At the hybrid DFT (HSE06) level, AgCu2Ni9 (C2/m, monoclinic) (remark: doubtful) shows a mixing energy relative to Ni3Cu and Ni3Ag in the R-3m structure of 1.899 meV/atom.